DFT results

With r2SCAN+D3(BJ)-ATM, we obtain for Al₄GeO₈ (C2/m, no. 12) (remark: doubtful: it includes the strain energy of another functional's geometry) a heat of formation of -2.98 eV/atom.

With r2SCAN, we obtain for Ti6C (Cmmm) an electron-phonon mass enhancement parameter λ of 0.394 and an electron MFP at 300 K of 2.999 nm.

With AK13, we obtain for LiBC₄As₄ (P4̄3m, no. 215) a direction-averaged optical dielectric constant of 2.916, a zero-frequency electronic refractive index (directional average) of 1.708 and a refractive index difference n_e − n_o of 0.000.

With r2SCAN, we obtain for ScInN₂ (Pmmn, no. 59) (remark: doubtful) an average electron effective mass of 0.75 m₀.

Calculations on AuCrO₂ (Cmcm, no. 63) with HSE06 yield an average electron effective mass of 0.77 m₀.

With r2SCAN+D3(BJ), we obtain for SiSTe (R3̄m, no. 166) (biaxial ε_∥ = -0.75%, (0001) plane) an a of 3.487 Å, a c of 38.05 Å, a ρ of 4.669 g/cm³, an average distance from each atom to its closest neighbor of 2.463 Å, a minimum first-shell coordination distance d_min of Si of 2.367 Å and a longest Si–X distance (X = first-shell neighbor) of 2.367 Å.

Calculations on PbSiGe₂ (Pmm2, no. 25) with r2SCAN yield a ρ of 6.040 g/cm³, an average distance from each atom to its closest neighbor of 2.520 Å, an a of 4.156 Å, a unit-cell edge length b of 4.195 Å, a c of 6.001 Å and a Pb-site bond length averaged over the 4 nearest neighbours of 2.662 Å.

Calculations on MgMn₂O₃ (Immm, no. 71) (fixed MgCu₂O₃ cell) with TM yield a net magnetic moment μ of 1.56 μB/atom.

With r2SCAN+SOC, we obtain for BaZn₃Al₄ (P4/mmm, no. 123) a mean atomic volume of 20.2 A^3/atom.

Calculations on K5RbTe2F2 (I4/mmm) with r2SCAN yield an ε(0) of 8.4.

With SCAN, we obtain for MgGeN2 (P63/mmc) (on the lattice of FeGeN2) an electronic DOS in a window of about ±0.2 eV centered on the Fermi energy of 0.602 states/eV per atom.

With r2SCAN, we obtain for Li₃MgZn₆Al₂ (R3m, no. 160) a theoretical energy band gap of 0.00 eV.